Simulation summary

GGA-PBEsol run on Na2SeO (space group P31m) finished: average electron effective mass = 0.41 m_e
LDA (VWN) run on cubic TiPbO3 (remark: doubtful) finished: average electron effective mass = 0.65 m_e